First-principles data

With r2SCAN meta-GGA, we obtain for As$_{13}$Zr$_{12}$ (space group R$\bar{3}$m) a formation energy of -1.2 eV per atom.
Calculations on Pt4GaAlGe2 (space group Pm) with r2SCAN meta-GGA yield a formation energy of -0.7 eV per atom.
Calculations on Ba$_3$O$_6$Y$_2$ (space group R$\bar{3}$c) with r2SCAN meta-GGA yield a formation energy of -3.3 eV per atom.
Calculations on L21 AlFe$_2$V with r2SCAN meta-GGA yield a formation energy of -0.3 eV per atom.
Calculations on BrCd$_2$PSe$_2$Zn$_2$ (space group Pc) with r2SCAN+rVV10 yield a formation energy of -0.6 eV per atom.
With r2SCAN+rVV10, we obtain for Mg$_2$O$_4$Pd (space group Imma) a formation energy of -2.0 eV per atom.
Calculations on CN$_2$Re$_7$ (space group P$\bar{3}$m1) with r2SCAN meta-GGA yield a formation energy of -0.1 eV per atom.
Calculations on B$_4$In$_2$N$_4$O$_6$TiW (space group P312) with r2SCAN meta-GGA yield a formation energy of -1.8 eV per atom.
Calculations on Sr6NbO8 (space group Fm-3m) with r2SCAN meta-GGA yield a formation energy of -3.0 eV per atom.
Calculations on NaSbTe$_2$ (space group R$\bar{3}$m) with r2SCAN+rVV10 yield a formation energy of -0.5 eV per atom.
With r2SCAN meta-GGA, we obtain for PdPt$_5$ (space group P$\bar{3}$m1) a formation energy of 0.0 eV per atom.
With r2SCAN meta-GGA, we obtain for Ce3Ni3Sb4 (space group I-43d) a formation energy of -0.9 eV per atom.
With r2SCAN meta-GGA, we obtain for zircon-type AsO$_4$Y a formation energy of -2.6 eV per atom.
With r2SCAN meta-GGA, we obtain for HfN$_2$Sr (space group P4/nmm) a formation energy of -1.6 eV per atom.
Calculations on As$_2$Ca$_6$Mg$_2$Te$_5$ (space group R$\bar{3}$m) with r2SCAN+rVV10 yield a formation energy of -1.7 eV per atom.
Calculations on Cs2MgP2S6 (space group P21/c) with r2SCAN+rVV10 yield a formation energy of -1.1 eV per atom.
With r2SCAN+U, we obtain for Ba$_8$Ni$_3$O$_{24}$Ta$_4$ (space group R$\bar{3}$m) a formation energy of -2.8 eV per atom.
Calculations on Al$_5$B$_8$ (space group I4/mmm) with r2SCAN meta-GGA yield a formation energy of 0.3 eV per atom.
Calculations on N$_4$YZr$_3$ (space group R$\bar{3}$m) with r2SCAN meta-GGA yield a formation energy of -1.9 eV per atom.
With r2SCAN meta-GGA, we obtain for KZr2N3 (space group R3m) a formation energy of -1.4 eV per atom.
With DFT (PBEsol), we obtain for As$_4$Ca$_3$Ge$_4$Ir$_8$ (space group P4/mmm) a formation energy of -0.5 eV per atom.
Calculations on SbTe$_6$Y$_3$ (space group C2/m) with r2SCAN+rVV10 yield a formation energy of -1.2 eV per atom.
Calculations on Sc4AsTe3 (space group Cmmm) with r2SCAN+rVV10 yield a formation energy of -1.4 eV per atom.
With r2SCAN+rVV10, we obtain for NaOH·H2O (space group P21/c) a formation energy of -1.3 eV per atom. When NaOH(H2O) (Pbca) is measured, the formation enthalpy is -732.7 kJ/mol (298 K).
Calculations on AlIrCl6 (space group C2/c) with r2SCAN+rVV10 yield a formation energy of -1.3 eV per atom.
With r2SCAN meta-GGA, we obtain for β-NbPd$_3$ a formation energy of -0.4 eV per atom.
With r2SCAN meta-GGA, we obtain for Cu2InAlO4 (space group P2/c) a formation energy of -1.8 eV per atom.
With r2SCAN meta-GGA, we obtain for Ni$_2$Sc$_3$Zn (space group Fd$\bar{3}$m) a formation energy of -0.4 eV per atom.
Calculations on Ca$_3$Pb$_4$S$_7$ (space group R3) with r2SCAN+rVV10 yield a formation energy of -1.4 eV per atom.
Calculations on Ga$_3$Na$_3$Se$_8$Si (space group P4/nbm) with r2SCAN+rVV10 yield a formation energy of -0.9 eV per atom.
Calculations on anticotunnite GeMg$_2$ with r2SCAN meta-GGA yield a formation energy of -0.3 eV per atom. In experiments on GeMg2 (cubic, Fm-3m), the formation enthalpy is -115.2 kJ/mol (298 K).
With r2SCAN+rVV10, we obtain for In$_{12}$PSn$_{10}$Te$_{23}$Y$_2$ (space group Imm2) a formation energy of -0.4 eV per atom.